Calculated properties

Crystal  Case  Functional  Remark  Result
F_O in the a-HfO2/a-SiO2 stack between TiN(001) contacts with 1.7 excess O per nm²  9.0 Å from the electrode's outer plane at interface 2 (with the amorphous SiO2) and 1.8 Å from the boundary between the oxides, in the amorphous SiO2, at a site bonded to 2 Si, 8.6×10¹³ per cm²  DFT (r2SCAN)  one site in one model; includes a wider rearrangement of the stack; a lone defect's would differ; not checked against measurements  formation energy with the electron reservoir at the electrode Fermi level and F2 and O2 molecules as the atomic reservoirs 1.53 eV
substitutional Si at the Zr site in an amorphous ZrO2 stack between TiN(001) electrodes with 5.2 extra O/nm²  at interface 1, 2.5 Å away from the last atomic plane of the electrode, bonded to 1×N and 6×O, 8.6×10¹³ cm⁻²  DFT (PBEsol)  one site in one model; includes a wider rearrangement of the stack; not checked against measurements  energy of formation with respect to silicon and hexagonal close-packed zirconium, evaluated at the electrode Fermi level 2.80 eV
Sr-substituted Al site in an a-Al2O3 stack with Mo(110) electrodes on both sides and 6.2 more O per square nanometre  2.4 Å from the outermost electrode plane at interface 1, site bonded to 5 O, 8.9×10¹³ cm⁻²  DFT (r2SCAN)  one site in one model; not checked against measurements  formation energy at the electrode's Fermi level (against fcc Sr and fcc Al) 1.64 eV
interstitial O in a Mo(110)/m-HfO2(010)/Mo(110) stack  in m-HfO2, 6.2 Å from the electrode surface plane at interface 1, areal density 9.4×10¹³ cm⁻²  LAK  one site in one model; the defect moves or rebonds away from this site; only one void was searched; not checked against measurements  E_f(EF,electrode) relative to molecular O2 -3.96 eV